First-principles data

Calculations on Cs2SnI6 (No. 225) with PBE yield a ΔEf of -1.06 eV/atom.